4H-SiC, vanadium diffusing interstitially, path: the lowest for long-range travel within one plane, charge +2 / PBEsol (remark: the supercell may bias an open shell's anisotropy; not checked against measurements) / lowest eigenvalue of the saddle-point elastic dipole tensor relative to the orientation-averaged ground state (positive for lattice expansion) -6.9 eV / intermediate principal component of the activation elastic dipole, saddle point minus orientation-averaged ground state (positive if it expands the crystal) 3.8 eV / largest principal value of the saddle-point elastic dipole tensor relative to the orientationally averaged ground-state dipole tensor (positive for lattice expansion) 23.7 eV
HfO2 (Pca21), W migration by the interstitial mechanism, path: the lowest for long-range travel along one line, charge +2 / PBEsol (remark: not checked against measurements) / lowest eigenvalue of the saddle-point elastic dipole tensor relative to the orientation-averaged ground state (positive for lattice expansion) -24.9 eV / intermediate principal component of the activation elastic dipole, saddle point minus orientation-averaged ground state (positive if it expands the crystal) 4.4 eV / largest principal value of the saddle-point elastic dipole tensor relative to the orientationally averaged ground-state dipole tensor (positive for lattice expansion) 9.0 eV